Relaxed structures from a DFT study of Al in place of Hf at the 180° domain wall on (010) in polar orthorhombic (Pca21) Hf0.5Zr0.5O2

They can include metastable forms and reference structures, such as a clean host or a free molecule. Learned potentials proposed many of the starting structures, and made any amorphous part.

The defect with the wall at one place (AlHf35O144Zr36, charge -1), relaxed in r2SCAN+rVV10:
216
Lattice="5.0963 5.1984 0 -5.0963 5.1984 0 -0.0008 0.0003 45.0841" pbc="T T T"
O -1.252 4.06 0.009
O 3.844 4.059 0.009
O -3.851 6.27 0.001
O 1.245 6.27 0.001
Hf 0.035 2.54 1.175
Zr -2.477 5.297 1.195
Zr 2.619 5.297 1.195
Hf 0.034 7.738 1.175
O -0.766 0.806 2.237
O 1.777 1.938 2.201
O -0.766 6.004 2.237
O 1.777 7.137 2.201
O -0.85 3.433 2.767
O -3.4 4.51 2.813
O 1.696 4.51 2.813
O -0.85 8.631 2.767
Zr -2.585 2.777 3.838
Zr 2.511 2.777 3.838
Hf -0.038 5.087 3.855
Hf -0.038 10.285 3.855
O -1.289 1.439 4.839
O -3.852 6.43 4.837
O 1.244 6.43 4.837
O -1.289 6.637 4.839
O 1.247 3.838 5.208
O -1.283 4.029 5.206
O 3.813 4.029 5.206
O 1.247 9.036 5.208
Hf -0.03 2.477 6.185
Zr -2.576 5.386 6.192
Zr 2.52 5.386 6.192
Hf -0.03 7.676 6.185
O 1.793 1.962 7.166
O -0.744 5.951 7.192
O 4.352 5.951 7.192
O 1.793 7.16 7.166
O -0.749 3.35 7.86
O -3.308 4.562 7.886
O 1.788 4.562 7.886
O -0.749 8.548 7.86
Zr -2.587 2.788 8.862
Zr 2.509 2.788 8.862
Hf -0.04 5.075 8.869
Hf -0.04 10.273 8.869
O -1.3 1.428 9.846
O -3.865 6.437 9.845
O 1.231 6.437 9.845
O -1.3 6.626 9.846
O 1.226 3.829 10.216
O -1.306 4.038 10.214
O 3.79 4.038 10.214
O 1.226 9.027 10.216
Hf -0.063 2.488 11.199
Zr -2.609 5.373 11.217
Zr 2.487 5.373 11.217
Hf -0.063 7.686 11.199
O 1.67 1.909 12.237
O 1.67 7.108 12.237
O -0.876 6.029 12.282
O 4.221 6.029 12.282
O -0.807 3.399 12.816
O -0.807 8.598 12.816
O -3.359 4.539 12.852
O 1.737 4.539 12.852
Zr -2.524 2.697 13.861
Zr 2.573 2.697 13.861
Hf -0.012 5.133 13.88
Hf -0.012 10.331 13.88
O -1.305 1.454 15.042
O -1.305 6.652 15.043
O 1.19 3.666 15.051
O -1.341 4.142 15.086
O 3.755 4.142 15.086
O -3.873 6.353 15.062
O 1.223 6.353 15.062
O 1.19 8.865 15.051
Hf -0.113 2.662 16.282
Zr -2.704 5.115 16.31
Zr 2.392 5.115 16.309
Hf -0.113 7.861 16.283
O -1.845 3.276 17.285
O 0.7 4.384 17.327
O -1.845 8.475 17.286
O 0.701 9.582 17.328
O 0.83 1.737 17.813
O 0.83 6.935 17.813
O -1.717 5.922 17.864
O 3.379 5.922 17.864
Zr -2.577 7.628 18.941
Zr 2.519 7.627 18.94
Hf -0.028 0.115 18.959
Hf -0.027 5.313 18.958
O 1.203 3.756 19.912
O -1.329 3.979 19.907
O 3.768 3.981 19.91
O 1.204 8.954 19.915
O -1.311 1.364 20.278
O -3.876 6.374 20.275
O 1.22 6.376 20.276
O -1.311 6.561 20.278
Hf -0.052 2.731 21.29
Zr -2.6 5.01 21.292
Zr 2.492 5.013 21.3
Hf -0.052 7.925 21.29
O -1.89 3.229 22.233
O -1.893 8.428 22.227
O 0.639 4.47 22.253
O 0.655 9.656 22.264
O 0.682 1.846 22.932
O 0.67 7.054 22.944
O -1.864 5.839 22.962
O 3.235 5.848 22.964
Hf -0.027 0.139 23.966
Hf -0.042 5.327 23.982
Zr -2.568 7.597 23.966
Zr 2.512 7.619 23.976
O 1.213 3.774 24.873
O 3.787 3.945 24.863
O -1.325 3.952 24.9
O 1.21 8.992 24.935
O -1.29 1.343 25.293
O -3.859 6.391 25.305
O 1.235 6.391 25.297
O -1.295 6.537 25.311
Zr 2.509 4.987 26.238
Hf -0.019 2.709 26.308
Zr -2.612 5.011 26.333
Hf -0.041 7.955 26.319
O -1.888 3.216 27.185
O 0.659 4.448 27.212
O -1.942 8.381 27.157
O 0.576 9.692 27.321
O 3.201 5.8 27.927
O 0.726 7.075 27.945
O 0.612 1.782 28.003
O -1.789 5.809 27.972
Al 4.831 5.408 28.691
Hf 0.116 5.354 28.938
Zr -2.488 7.556 28.949
Zr 2.643 7.621 28.948
O -1.079 9.178 29.734
O 1.4 3.841 29.82
O -1.125 3.928 29.837
O -3.645 3.759 29.922
O -1.085 1.288 30.171
O 1.405 6.399 30.287
O -1.12 6.538 30.262
O -3.644 6.504 30.392
Hf 0.137 2.73 31.172
Zr -2.466 5.012 31.161
Zr 2.728 5.005 31.15
Hf 0.134 7.98 31.156
O -1.739 8.435 32.121
O -1.729 3.213 32.159
O -4.307 4.483 32.216
O 0.825 4.466 32.182
O 0.747 1.907 32.946
O -1.776 5.824 32.927
O 3.344 5.829 32.908
O 0.768 7.089 32.893
Hf 0.091 5.342 33.829
Zr -2.46 7.611 33.83
Zr 2.636 7.613 33.835
Hf 0.091 0.155 33.873
O 1.363 3.804 34.839
O -1.17 3.95 34.831
O 1.362 9.001 34.842
O -1.177 9.146 34.824
O 1.336 6.392 35.237
O -1.194 6.558 35.243
O -1.198 1.355 35.252
O -3.749 6.403 35.26
Hf 0.088 2.746 36.163
Zr -2.455 5.014 36.169
Zr 2.629 5.014 36.168
Hf 0.086 7.937 36.161
O -1.749 3.25 37.175
O -4.312 4.46 37.199
O 0.785 4.459 37.203
O -1.75 8.448 37.172
O 0.745 1.875 37.885
O -1.788 5.84 37.907
O 3.304 5.838 37.908
O 0.75 7.069 37.878
Hf 0.044 0.136 38.847
Zr -2.507 7.621 38.839
Zr 2.591 7.62 38.84
Hf 0.044 5.336 38.851
O 1.31 3.783 39.864
O -1.221 3.972 39.86
O 3.875 3.972 39.86
O 1.31 8.98 39.862
O -1.24 1.388 40.229
O -3.803 6.364 40.224
O 1.293 6.364 40.224
O -1.239 6.587 40.228
Hf 0.056 2.722 41.18
Zr -2.494 5.034 41.197
Zr 2.603 5.034 41.197
Hf 0.056 7.921 41.18
O -1.634 3.333 42.279
O -4.183 4.34 42.33
O 0.914 4.34 42.331
O -1.634 8.532 42.278
O 0.769 1.785 42.809
O -1.776 5.888 42.849
O 3.32 5.888 42.85
O 0.769 6.984 42.809
Zr 2.453 2.525 43.826
Zr 2.453 7.723 43.826
Hf -0.052 0.065 43.855
Hf -0.052 5.263 43.854
O -1.288 1.547 45.052
O 1.275 3.756 45.077
O -1.289 6.745 45.052
O 1.275 8.955 45.076

The defect with the wall at one place (AlHf35O144Zr36, charge -1), relaxed in r2SCAN+rVV10:
216
Lattice="5.0963 5.1984 0 -5.0963 5.1984 0 -0.0008 0.0003 45.0841" pbc="T T T"
O -1.238 1.531 0.001
O -1.27 4.042 0.012
O 3.826 4.043 0.012
O -3.803 6.254 0.036
O 1.294 6.254 0.035
O -1.238 6.73 0.001
Hf 0.066 2.535 1.233
Hf 0.065 7.733 1.232
Zr -2.44 5.282 1.259
Zr 2.657 5.282 1.26
O 1.798 1.922 2.236
O 1.799 7.121 2.235
O -0.747 0.813 2.277
O -0.747 6.011 2.276
O -0.875 3.459 2.765
O -3.424 4.475 2.816
O 1.672 4.475 2.816
O -0.875 8.657 2.765
Zr -2.567 2.769 3.891
Zr 2.529 2.768 3.891
Hf -0.021 5.083 3.908
Hf -0.02 10.281 3.909
O -1.252 1.441 4.865
O -3.816 6.415 4.86
O 1.28 6.417 4.858
O -1.252 6.64 4.862
O 1.262 3.836 5.229
O -1.269 4.02 5.226
O 3.827 4.022 5.226
O 1.262 9.032 5.229
Hf 0.003 2.471 6.24
Zr 2.551 5.386 6.243
Hf 0.003 7.665 6.24
Zr -2.541 5.384 6.251
O -0.704 0.74 7.214
O 1.844 1.969 7.177
O -0.689 5.926 7.204
O 1.841 7.166 7.184
O -0.719 3.342 7.894
O -3.284 4.548 7.914
O 1.814 4.557 7.913
O -0.731 8.55 7.883
Zr -2.562 2.777 8.926
Zr 2.519 2.799 8.916
Hf -0.008 5.069 8.933
Hf -0.023 10.257 8.917
O -3.837 6.451 9.814
O -1.262 6.622 9.824
O -1.259 1.404 9.885
O 1.275 6.444 9.851
O -1.285 4.004 10.248
O 1.241 9.053 10.244
O 1.245 3.859 10.262
O 3.809 4.005 10.256
Zr -2.558 5.409 11.189
Hf -0.009 2.441 11.269
Zr 2.562 5.384 11.283
Hf -0.03 7.686 11.259
O 1.893 2.015 12.108
O 1.838 7.18 12.136
O -0.708 5.948 12.163
O -0.626 0.704 12.272
O -0.775 3.321 12.896
O -3.25 4.596 12.877
O 1.74 4.587 12.923
O -0.662 8.615 12.953
Al -4.881 4.988 13.641
Zr -2.693 2.775 13.899
Zr 2.438 2.84 13.9
Hf -0.166 5.042 13.889
O 1.03 1.218 14.685
O 1.075 6.468 14.788
O -1.45 6.554 14.771
O 3.595 6.636 14.873
O 1.035 9.107 15.123
O 1.071 3.858 15.213
O -1.455 3.997 15.238
O 3.594 3.891 15.344
Hf -0.183 2.416 16.106
Zr -2.778 5.391 16.101
Zr 2.416 5.383 16.111
Hf -0.186 7.666 16.123
O 1.689 1.961 17.072
O -0.874 5.93 17.133
O 1.68 7.182 17.109
O 4.258 5.912 17.167
O -0.817 3.306 17.844
O -3.393 4.567 17.86
O 1.727 4.572 17.878
O -0.796 8.488 17.898
Zr -2.685 2.783 18.785
Zr 2.411 2.784 18.781
Hf -0.14 5.053 18.779
Hf -0.141 10.24 18.824
O 1.128 1.249 19.775
O 1.121 6.445 19.782
O -1.412 6.591 19.79
O 3.685 6.593 19.793
O 1.145 3.838 20.194
O -1.385 4.003 20.188
O 3.7 3.992 20.211
O 1.149 9.041 20.203
Hf -0.135 2.458 21.112
Zr -2.679 5.381 21.119
Zr 2.406 5.381 21.119
Hf -0.137 7.65 21.113
O 1.702 1.948 22.123
O 4.263 5.935 22.15
O 1.7 7.145 22.126
O -0.834 5.936 22.153
O -0.799 3.326 22.829
O -0.793 8.521 22.835
O -3.353 4.558 22.859
O 1.739 4.555 22.858
Zr -2.64 2.776 23.791
Zr 2.458 2.774 23.79
Hf -0.093 5.06 23.802
Hf -0.093 10.259 23.797
O 1.173 1.226 24.81
O -1.358 1.415 24.813
O 1.172 6.423 24.81
O -1.359 6.613 24.814
O 1.191 3.809 25.178
O -1.342 4.031 25.175
O 3.754 4.032 25.175
O 1.191 9.008 25.18
Hf -0.104 2.474 26.13
Zr -2.652 5.362 26.148
Zr 2.445 5.362 26.147
Hf -0.104 7.673 26.131
O 1.587 1.865 27.228
O 1.587 7.064 27.228
O -0.962 6.055 27.28
O 4.135 6.055 27.28
O -0.817 3.411 27.759
O -3.369 4.508 27.8
O 1.727 4.508 27.8
O -0.817 8.61 27.76
Zr -2.502 2.673 28.776
Zr 2.594 2.673 28.777
Hf 0.003 5.132 28.805
Hf 0.003 10.331 28.805
O -1.323 1.441 30.026
O 1.239 3.651 30.002
O -1.293 4.126 30.036
O 3.803 4.125 30.036
O -3.892 6.336 30.043
O 1.204 6.336 30.043
O -1.323 6.639 30.027
O 1.239 8.849 30.003
Hf -0.082 2.657 31.209
Zr -2.668 5.098 31.23
Zr 2.429 5.098 31.23
Hf -0.082 7.856 31.209
O -1.825 3.259 32.235
O -1.825 8.457 32.236
O 0.718 4.391 32.271
O 0.718 9.59 32.272
O 0.802 1.764 32.801
O -1.744 5.886 32.847
O 3.352 5.886 32.847
O 0.802 6.962 32.801
Hf -0.01 0.11 33.889
Hf -0.01 5.309 33.889
Zr -2.559 7.619 33.873
Zr 2.537 7.619 33.872
O 1.24 3.758 34.873
O -1.292 3.966 34.871
O 3.804 3.966 34.871
O 1.241 8.957 34.873
O -1.295 1.359 35.242
O -3.861 6.366 35.24
O 1.236 6.366 35.24
O -1.295 6.558 35.242
Hf -0.018 2.72 36.219
Zr -2.568 5.01 36.227
Zr 2.528 5.01 36.227
Hf -0.018 7.918 36.219
O -1.841 3.236 37.2
O 0.696 4.445 37.226
O -1.841 8.434 37.2
O 0.696 9.644 37.226
O 0.702 1.847 37.894
O -1.836 5.834 37.921
O 3.26 5.834 37.921
O 0.702 7.046 37.894
Hf -0.008 0.122 38.903
Hf -0.008 5.321 38.903
Zr -2.557 7.608 38.897
Zr 2.539 7.608 38.897
O 1.252 3.769 39.88
O -1.279 3.959 39.879
O 3.817 3.959 39.879
O 1.252 8.968 39.88
O -3.838 6.358 40.248
O 1.259 6.357 40.248
O -1.273 1.369 40.25
O -1.273 6.567 40.25
Hf 0.015 2.709 41.233
Hf 0.015 7.908 41.233
Zr -2.535 5.023 41.251
Zr 2.561 5.023 41.251
O -1.717 3.289 42.271
O -4.268 4.367 42.316
O 0.829 4.367 42.317
O -1.717 8.487 42.271
O 0.759 1.798 42.85
O 0.76 6.996 42.85
O -1.785 5.857 42.886
O 3.312 5.857 42.886
Hf -0.036 0.065 43.914
Hf -0.036 5.263 43.914
Zr -2.621 7.699 43.895
Zr 2.475 7.699 43.895
O 1.256 3.744 45.077
O 1.257 8.943 45.077

The defect with the wall at one place (AlHf35O144Zr36, charge -1), relaxed in r2SCAN+rVV10:
216
Lattice="5.0963 5.1984 0 -5.0963 5.1984 0 -0.0008 0.0003 45.0841" pbc="T T T"
O -1.272 4.054 0.003
O 3.824 4.054 0.003
O -3.842 6.268 0.011
O 1.254 6.268 0.011
Hf 0.033 2.542 1.193
Zr -2.476 5.292 1.217
Zr 2.62 5.292 1.217
Hf 0.033 7.74 1.193
O -0.775 0.812 2.248
O 1.769 1.933 2.21
O -0.775 6.01 2.248
O 1.769 7.131 2.21
O -0.882 3.447 2.758
O -3.431 4.497 2.807
O 1.665 4.497 2.808
O -0.882 8.645 2.758
Zr -2.599 2.776 3.855
Zr 2.498 2.776 3.855
Hf -0.052 5.087 3.872
Hf -0.052 10.286 3.872
O -1.296 1.442 4.844
O -3.86 6.426 4.841
O 1.236 6.426 4.841
O -1.296 6.641 4.844
O 1.23 3.837 5.21
O -1.301 4.029 5.207
O 3.796 4.029 5.208
O 1.23 9.035 5.21
Hf -0.042 2.477 6.203
Zr -2.588 5.385 6.211
Zr 2.508 5.385 6.211
Hf -0.042 7.675 6.203
O 1.781 1.962 7.171
O -0.756 5.948 7.196
O 4.34 5.948 7.196
O 1.782 7.161 7.171
O -0.772 3.353 7.863
O -3.331 4.559 7.89
O 1.766 4.558 7.89
O -0.772 8.551 7.863
Zr -2.607 2.786 8.881
Zr 2.489 2.786 8.881
Hf -0.06 5.075 8.886
Hf -0.06 10.273 8.887
O -1.314 1.429 9.849
O -3.879 6.435 9.849
O 1.217 6.436 9.848
O -1.314 6.627 9.85
O 1.202 3.83 10.221
O -1.33 4.035 10.218
O 3.766 4.035 10.219
O 1.202 9.028 10.222
Hf -0.081 2.487 11.217
Zr -2.627 5.372 11.236
Zr 2.469 5.372 11.235
Hf -0.081 7.686 11.217
O 1.662 1.915 12.237
O 1.662 7.114 12.236
O -0.883 6.019 12.279
O 4.214 6.018 12.277
O -0.835 3.397 12.823
O -0.833 8.595 12.825
O -3.387 4.538 12.861
O 1.71 4.538 12.859
Zr -2.556 2.702 13.882
Zr 2.542 2.702 13.882
Hf -0.041 5.129 13.898
Hf -0.044 10.33 13.899
O -1.312 1.465 15.033
O -1.313 6.659 15.037
O 1.149 3.663 15.061
O -1.382 4.147 15.095
O 3.714 4.15 15.097
O -3.882 6.346 15.056
O 1.214 6.349 15.055
O 1.149 8.865 15.067
Hf -0.14 2.655 16.306
Zr -2.735 5.121 16.334
Zr 2.356 5.122 16.342
Hf -0.139 7.849 16.306
O -1.85 3.295 17.306
O 0.687 4.365 17.344
O -1.854 8.492 17.299
O 0.708 9.547 17.365
O 0.869 1.702 17.787
O -1.686 5.947 17.841
O 3.413 5.954 17.841
O 0.86 6.906 17.794
Hf -0.03 0.12 18.966
Hf -0.046 5.304 18.981
Zr -2.57 7.617 18.953
Zr 2.508 7.642 18.96
O 1.188 3.733 19.901
O -1.352 3.991 19.924
O 3.762 3.983 19.888
O 1.187 8.954 19.966
O -1.309 1.367 20.267
O -3.878 6.371 20.283
O 1.216 6.37 20.269
O -1.311 6.561 20.285
Hf -0.038 2.7 21.322
Zr -2.636 5.015 21.349
Zr 2.486 4.997 21.255
Hf -0.062 7.946 21.335
O -1.887 3.224 22.205
O 0.656 4.439 22.23
O -1.946 8.389 22.175
O 0.58 9.681 22.344
O 3.222 5.809 22.921
O 0.743 7.059 22.938
O 0.63 1.771 23
O -1.776 5.821 22.965
Al 4.836 5.404 23.706
Hf 0.11 5.35 23.949
Zr -2.494 7.557 23.959
Zr 2.639 7.621 23.958
O -1.084 9.182 24.747
O 1.395 3.837 24.832
O -1.131 3.93 24.849
O -3.651 3.754 24.935
O -1.091 1.291 25.179
O 1.399 6.395 25.294
O -1.127 6.539 25.269
O -3.655 6.496 25.395
Hf 0.132 2.728 26.186
Zr -2.472 5.012 26.174
Zr 2.724 5.005 26.163
Hf 0.128 7.978 26.169
O -1.745 8.433 27.13
O -1.733 3.212 27.168
O -4.312 4.483 27.227
O 0.82 4.466 27.192
O -1.777 5.823 27.937
O 3.343 5.828 27.919
O 0.767 7.088 27.904
O 0.747 1.905 27.956
Hf 0.091 5.342 28.842
Zr -2.46 7.61 28.844
Zr 2.637 7.612 28.848
Hf 0.092 0.156 28.887
O 1.362 3.806 29.846
O -1.171 3.948 29.838
O 1.362 9.002 29.85
O -1.178 9.144 29.831
O 1.338 6.395 30.249
O -1.196 1.351 30.263
O -3.747 6.406 30.272
O -1.192 6.554 30.254
Hf 0.087 2.748 31.174
Zr -2.456 5.013 31.18
Zr 2.629 5.013 31.179
Hf 0.085 7.939 31.173
O -1.765 3.241 32.173
O -4.33 4.471 32.196
O 0.768 4.47 32.2
O -1.767 8.439 32.17
O 0.743 1.882 32.901
O -1.79 5.833 32.924
O 3.302 5.83 32.925
O 0.748 7.077 32.895
Hf 0.058 0.144 33.862
Hf 0.059 5.344 33.866
Zr -2.491 7.614 33.854
Zr 2.607 7.613 33.854
O 1.324 3.801 34.843
O -1.209 3.954 34.84
O 1.323 8.998 34.842
O -1.209 9.152 34.84
O -3.786 6.396 35.249
O 1.309 6.397 35.249
O -1.223 1.358 35.252
O -1.223 6.556 35.25
Hf 0.054 2.742 36.181
Zr -2.495 5.016 36.187
Zr 2.602 5.015 36.187
Hf 0.054 7.941 36.181
O -1.786 3.246 37.178
O -4.345 4.463 37.204
O 0.752 4.463 37.204
O -1.785 8.444 37.178
O 0.726 1.87 37.887
O -1.811 5.839 37.912
O 3.285 5.839 37.912
O 0.726 7.069 37.887
Hf 0.024 0.137 38.867
Hf 0.024 5.335 38.867
Zr -2.526 7.62 38.859
Zr 2.57 7.62 38.859
O 1.285 3.783 39.863
O -1.246 3.97 39.861
O 3.851 3.969 39.861
O 1.285 8.982 39.863
O -1.254 1.382 40.234
O -3.818 6.369 40.231
O 1.278 6.369 40.231
O -1.255 6.58 40.234
Hf 0.035 2.723 41.196
Zr -2.514 5.032 41.213
Zr 2.582 5.032 41.213
Hf 0.035 7.921 41.196
O -1.682 3.313 42.265
O -4.231 4.361 42.314
O 0.865 4.361 42.314
O -1.682 8.512 42.265
O 0.752 1.799 42.825
O 0.752 6.998 42.825
O -1.792 5.876 42.863
O 3.304 5.876 42.863
Hf -0.055 0.069 43.875
Zr 2.453 2.518 43.85
Hf -0.055 5.268 43.875
Zr 2.453 7.716 43.85
O -1.279 1.542 45.061
O 1.255 3.756 45.07
O -1.279 6.74 45.061
O 1.255 8.954 45.071

The defect with the wall at one place (AlHf35O144Zr36, charge -1), relaxed in r2SCAN+rVV10:
216
Lattice="5.0963 5.1984 0 -5.0963 5.1984 0 -0.0008 0.0003 45.0841" pbc="T T T"
O -1.283 4.045 0
O 3.814 4.045 0
O -3.844 6.263 0.011
O 1.252 6.263 0.011
Hf 0.04 2.528 1.199
Zr -2.476 5.284 1.221
Zr 2.62 5.285 1.221
Hf 0.04 7.726 1.199
O -0.761 0.789 2.247
O 1.781 1.921 2.211
O -0.761 5.987 2.247
O 1.781 7.119 2.211
O -0.862 3.428 2.765
O -3.41 4.479 2.812
O 1.687 4.479 2.812
O -0.861 8.626 2.765
Zr -2.575 2.756 3.861
Zr 2.521 2.756 3.861
Hf -0.03 5.069 3.875
Hf -0.03 10.267 3.875
O -1.266 1.42 4.841
O -3.829 6.406 4.837
O 1.267 6.405 4.837
O -1.266 6.619 4.841
O 1.259 3.82 5.212
O -1.271 4.003 5.21
O 3.825 4.003 5.21
O 1.259 9.019 5.212
Hf -0.002 2.449 6.202
Zr -2.55 5.366 6.211
Zr 2.546 5.366 6.211
Hf -0.002 7.647 6.202
O -0.697 0.713 7.184
O 1.838 1.947 7.159
O -0.697 5.911 7.184
O 1.839 7.146 7.158
O -0.714 3.321 7.867
O -3.271 4.535 7.894
O 1.825 4.535 7.894
O -0.713 8.52 7.867
Zr -2.555 2.764 8.882
Zr 2.541 2.764 8.882
Hf -0.009 5.04 8.887
Hf -0.009 10.239 8.886
O -1.258 1.385 9.822
O -3.822 6.419 9.819
O 1.275 6.42 9.819
O -1.259 6.583 9.822
O 1.26 3.824 10.227
O -1.271 3.979 10.226
O 3.825 3.979 10.226
O 1.261 9.023 10.228
Hf 0 2.433 11.203
Zr -2.549 5.361 11.214
Zr 2.547 5.362 11.213
Hf 0 7.632 11.203
O 1.846 1.94 12.151
O -0.689 5.899 12.175
O 4.405 5.901 12.179
O 1.846 7.138 12.151
O -0.699 3.309 12.866
O -3.255 4.527 12.891
O 1.839 4.526 12.889
O -0.699 8.507 12.864
Zr -2.54 2.748 13.886
Zr 2.554 2.749 13.885
Hf 0.003 5.032 13.887
Hf 0.003 10.233 13.89
O -1.239 1.387 14.838
O -3.808 6.399 14.827
O 1.291 6.397 14.826
O -1.243 6.579 14.828
O 1.266 3.799 15.209
O -1.262 3.983 15.218
O 3.831 3.987 15.212
O 1.268 8.996 15.211
Hf 0.001 2.449 16.221
Zr -2.547 5.339 16.228
Zr 2.542 5.337 16.231
Hf 0.003 7.632 16.214
O 1.784 1.882 17.189
O -0.765 5.939 17.235
O 1.779 7.08 17.207
O 4.315 5.963 17.253
O -3.298 4.45 17.842
O 1.79 4.47 17.839
O -0.731 8.544 17.81
O -0.728 3.332 17.85
Zr -2.486 2.693 18.896
Zr 2.602 2.697 18.881
Hf 0.047 5.093 18.905
Hf 0.06 10.274 18.857
O -3.695 6.281 19.856
O 1.405 6.293 19.929
O -1.131 6.71 19.947
O -1.174 1.484 20.049
O 1.241 3.665 20.126
O -1.311 4.155 20.122
O 3.808 4.154 20.072
O 1.254 8.861 20.17
Hf -0.077 2.641 21.337
Hf -0.087 7.807 21.341
Zr -2.717 5.184 21.373
Zr 2.542 5.209 21.361
O 1.344 1.618 22.357
O -1.572 8.721 22.361
O -1.496 3.578 22.494
O 1.079 4.204 22.531
O 1.282 6.767 22.519
O -4.136 4.268 22.625
O -1.276 6.215 22.564
O 3.886 6.16 22.736
Zr 2.483 2.534 23.765
Hf -0.042 5.238 23.821
Al 5.041 5.212 23.816
Zr 2.541 7.705 23.866
O 3.925 4.165 24.846
O 1.013 1.039 24.935
O 1.291 3.662 24.994
O -1.27 4.113 24.971
O 1.086 6.294 25.126
O 1.359 8.799 25.081
O -1.475 6.68 25.165
O 3.582 6.718 25.331
Hf -0.099 2.737 26.218
Zr -2.716 5.108 26.184
Zr 2.512 5.075 26.193
Hf -0.091 7.924 26.187
O 3.26 3.331 27.196
O -1.806 3.37 27.289
O 0.721 4.453 27.259
O 0.658 9.659 27.257
O 0.77 1.815 27.79
O 0.718 7.064 27.846
O -1.82 5.925 27.865
O 3.26 5.905 27.916
Hf -0.049 5.357 28.847
Zr -2.579 7.656 28.844
Hf -0.048 0.163 28.882
Zr 2.503 7.659 28.858
O 1.221 3.806 29.861
O -1.308 4.01 29.886
O 3.786 3.994 29.859
O 1.219 9.017 29.868
O -3.893 6.426 30.233
O 1.193 6.41 30.25
O -1.336 6.604 30.248
O -1.327 1.402 30.263
Hf -0.044 2.774 31.197
Zr 2.496 5.048 31.194
Zr -2.597 5.055 31.2
Hf -0.046 7.96 31.194
O -1.882 3.277 32.195
O 0.662 4.492 32.218
O -1.882 8.471 32.187
O 0.652 9.693 32.21
O 0.654 1.898 32.9
O -1.882 5.863 32.928
O 3.207 5.86 32.927
O 0.649 7.1 32.905
Hf -0.041 0.168 33.878
Hf -0.038 5.367 33.883
Zr -2.586 7.638 33.869
Zr 2.509 7.636 33.87
O 1.231 3.821 34.854
O -1.3 3.977 34.853
O 3.795 3.976 34.852
O 1.23 9.02 34.852
O -1.312 1.38 35.26
O -3.876 6.416 35.256
O 1.22 6.415 35.259
O -1.313 6.579 35.261
Hf -0.03 2.76 36.196
Zr -2.58 5.037 36.201
Zr 2.517 5.036 36.202
Hf -0.03 7.959 36.196
O -1.865 3.264 37.185
O 0.674 4.479 37.212
O -1.865 8.463 37.186
O 0.673 9.678 37.211
O 0.66 1.888 37.895
O -1.876 5.853 37.921
O 3.221 5.853 37.921
O 0.66 7.087 37.896
Hf -0.034 0.153 38.881
Hf -0.035 5.351 38.881
Zr -2.582 7.632 38.872
Zr 2.514 7.632 38.872
O 1.233 3.797 39.869
O -1.297 3.98 39.867
O 3.799 3.98 39.867
O 1.233 8.996 39.869
O -1.303 1.394 40.242
O -3.866 6.381 40.238
O 1.231 6.381 40.238
O -1.303 6.592 40.242
Hf -0.007 2.731 41.208
Zr -2.558 5.044 41.222
Zr 2.538 5.044 41.222
Hf -0.007 7.93 41.208
O -1.727 3.318 42.265
O -4.275 4.375 42.311
O 0.821 4.375 42.312
O -1.727 8.516 42.265
O 0.727 1.814 42.834
O 0.726 7.013 42.834
O -1.815 5.878 42.869
O 3.281 5.878 42.869
Hf -0.073 0.074 43.884
Zr 2.444 2.515 43.863
Hf -0.073 5.273 43.884
Zr 2.444 7.713 43.863
O -1.283 1.537 45.069
O 1.245 3.755 45.077
O -1.283 6.735 45.069
O 1.246 8.953 45.077
